Simulation summary

Q: What does DFT (r2SCAN) give for zinc incorporated on the palladium sublattice in NbRh2Pd (P4/mmm) (1 in 8)?
A: The substitutional energy is -0.2 eV.

Q: What does MS-PBEl give for FrInO2 (I-42d)?
A: The directionally averaged hole effective mass (harmonic mean) is 2.320 mₑ.

Q: What does hybrid DFT (HSE06) give for Fr2KYBr6 (Fm-3m)?
A: The average volume per atom is 42 Å^3/atom.

Q: What does TM give for a neutral vacant hafnium site (6-fold site) in Hf10PtSb5 (C2) (32-atom cell, from the pure elements) (remark: doubtful: it includes the strain energy of another functional's geometry)?
A: The E_form is 2.2 eV.

Q: What does DFT (r2SCAN) give for a neutral Pt-on-Bi antisite in Sc6PtBi2 (P31m) (27-atom cell, from the pure elements)?
A: The E_form is -0.5 eV.

Task: estimate the DFT (LDA) result for the (010) surface of Ba2GeNAs (P21/m) (4.2 Å film).
Answer: electron affinity χ 2.2 eV

Task: estimate the OFR2 result for neutral iridium on the indium site (7-fold site) in Ir3In7 (Im-3m) (40-atom cell) (remark: doubtful: the moment doesn't fit the electron count, so bands are partly filled on this k-mesh).
Answer: total magnetic moment per cell 0.630 Bohr magnetons and largest local magnetic moment (spin contribution) 0.209 Bohr magnetons

Q: What does hybrid DFT (HSE06) give for the (100) surface of CrAl4 (I4/m) (9.7 Å film)?
A: The computed energy band gap is 0.0 eV.

Q: What does DFT (r2SCAN) give for Ti4AgAu5 (Cmmm) (remark: doubtful: the cells may be in different spin or electronic states, so their differences needn't come from the stated change)?
A: The near-Fermi-level density of states (DOS, window half-width ≈ 0.4 eV) is 0.936 states/eV per atom.

Q: What does hybrid DFT (HSE06) give for Ca10PbSb5 (Amm2) (middle pair) (remark: doubtful: it includes the strain energy of another functional's geometry)?
A: The pairwise interaction energy ΔE_int (positive = repulsive) is -0.033 eV.

Q: What does hybrid DFT (HSE06) give for niobium incorporated on the silicon sublattice (site 2 of 2) in alpha-strontium metasilicate (C2/c) (1 in 6) (remark: doubtful: two programs disagree under PBEsol)?
A: The largest local magnetic moment (spin contribution) is 0.457 Bohr magnetons.

Task: estimate the PET-MAD-S 1.6 (machine-learned potential) result for BaRuPF (P4/nmm).
Answer: average volume per atom 20 Å^3/atom

Q: What does r2SCAN+SOC give for the (010) facet of IrPdSi2 (Pmc21) (12.1 Å film)?
A: The surface energy γ is 2.0 J/m².

Q: What does DFT (r2SCAN) give for a neutral vacant vanadium site in NbVFe2 (P4/mmm) (32-atom cell, from the pure elements) (remark: doubtful)?
A: The E_form is 3.0 eV.

Q: What does hybrid DFT (HSE06) give for CuAgHPS4 (P1) (remark: doubtful: it includes the strain energy of another functional's geometry)?
A: The ΔH_mix relative to Ag2HPS4 (P1) and Cu2HPS4 (P1) is -0.357 meV atom⁻¹.

Q: What does DFT (r2SCAN) give for the (110) facet of LaSO (Cmce) (8.0 Å film)?
A: The electron affinity χ is 1.6 eV.

Q: What does DFT (r2SCAN) give for the (10-11) facet of Ti2Au2C (R-3m) (7.9 Å film)?
A: The mean distance to the closest neighbouring atom is 2.355 Å, the film thickness measured between the outermost atomic centers is 6.834 Å and the shortest interatomic distance is 2.051 Å.

Q: What does hybrid DFT (HSE06) give for a neutral vacant carbon site (site 2 of 5) in V2Ti2MoC5 (R3m) (40-atom cell) (remark: doubtful: the cells may differ in a second way, such as a distortion that only some of them made, so their differences needn't come from the stated change)?
A: The near-Fermi-level density of states (DOS, window half-width ≈ 0.4 eV) is 0.288 states/eV per atom.

Q: What does r2SCAN+D3(BJ) give for oxygen incorporated on the fluorine sublattice (site 1 of 4) in Au3F8 (P21/c) (6.25% O)?
A: The near-Fermi-level density of states (DOS, window half-width ≈ 0.4 eV) is 0.218 states/eV per atom.

Q: What does DFT (PBEsol) give for CaAgGe2 (P21/m)?
A: The computed energy band gap is 0.0 eV.

Q: What does PET-OMAD-S (machine-learned potential) give for a neutral hydrogen interstitial defect in TaIr7 (Fm-3m) (32-atom cell, Ir-rich)?
A: The E_form is 0.8 eV.

Task: estimate the MGGAC result for a (010) film of SrMg5In6 (about 7 Å thick ({110} on the underlying tetragonal axes), with Sn for the outermost In).
Answer: work function φ 4.2 eV

Q: What does DFT (PBEsol) give for La2Cu3ZnAl4 (P-4m2)?
A: The near-Fermi-level density of states (DOS, window half-width ≈ 0.4 eV) is 0.595 states/eV per atom.

Q: What does sX-LDA give for PtPdTe2Se2 (P21/c)?
A: The computed energy band gap is 0.0 eV.